GLLB-SC run on monoclinic HSe₂Y (P2₁/m) finished: electron band mass = 1.13 m_e